Simulation summary

ZrSSe (C2/m), neutral S-on-Se antisite, 36-atom cell by r2SCAN+D3(BJ) → average outward breathing displacement of the defect's nearest neighbours -0.029 Å, largest displacement of a host atom 0.033 Å
MgCd$_2$Zn$_3$O$_6$ (P3m1), neutral O vacancy (V$_{\mathrm{O}}$) (site 2 of 6), 36-atom supercell by GGA-PBE → average outward breathing displacement of the defect's nearest neighbours -0.149 Å, largest displacement of a host atom 0.484 Å
ordered Mg$_{0.5}$Hg$_{0.5}$Se (Cm), neutral Mg vacancy (V$_{\mathrm{Mg}}$), +2% equibiaxial strain in (10$\bar{1}$0) ∥ cubic {211}, supercell size: 36 atoms by DFT-LDA → average outward breathing displacement of the defect's nearest neighbours -0.190 Å, largest displacement of a host atom 0.281 Å
ordered Hf$_{0.5}$Zr$_{0.5}$O$_2$ (P$\bar{4}$m2), neutral Zr on the Hf site (Zr$_{\mathrm{Hf}}$), 24-atom supercell by GGA-PBEsol → average outward breathing displacement of the defect's nearest neighbours -0.006 Å, largest displacement of a host atom 0.019 Å
ordered ZnS$_{0.5}$Te$_{0.5}$ (R3m), neutral S vacancy (V$_{\mathrm{S}}$), 28-atom supercell by GGA-PBEsol → average outward breathing displacement of the defect's nearest neighbours 0.057 Å, largest displacement of a host atom 0.781 Å
α-PbO2-type MgH$_2$, neutral H vacancy (V$_{\mathrm{H}}$), 24-atom supercell by r²SCAN → average outward breathing displacement of the defect's nearest neighbours 0.010 Å, largest displacement of a host atom 0.047 Å
SnSi$_2$Ge$_3$ (P3m1), neutral Si on the Ge site (Si$_{\mathrm{Ge}}$) (next to 3 Si and 1 Sn), 24-atom supercell by r²SCAN → average outward breathing displacement of the defect's nearest neighbours -0.033 Å, largest displacement of a host atom 0.041 Å
marcasite-type RuSb$_2$, neutral Ru vacancy (V$_{\mathrm{Ru}}$), 24-atom supercell by r²SCAN → average outward breathing displacement of the defect's nearest neighbours -0.047 Å, largest displacement of a host atom 0.118 Å
TaWS2Se2 (P3m1), neutral Se vacancy (next to 3 W), 24-atom cell by PBE+D3(BJ) → average outward breathing displacement of the defect's nearest neighbours -0.057 Å, largest displacement of a host atom 0.069 Å
Ga$_2$AlN$_3$ (Cm), neutral N vacancy (V$_{\mathrm{N}}$) (site 3 of 6), 36-atom supercell by r²SCAN → average outward breathing displacement of the defect's nearest neighbours -0.068 Å, largest displacement of a host atom 0.102 Å
CaRh$_2$ (Fd$\bar{3}$m), neutral Rh vacancy (V$_{\mathrm{Rh}}$), 24-atom supercell by r²SCAN → average outward breathing displacement of the defect's nearest neighbours 0.040 Å, largest displacement of a host atom 0.077 Å
Ru$_2$IrCuAl$_4$ (Pmmm), neutral Al on the Ir site (Al$_{\mathrm{Ir}}$), 32-atom supercell by GGA-PBE → average outward breathing displacement of the defect's nearest neighbours 0.088 Å, largest displacement of a host atom 0.091 Å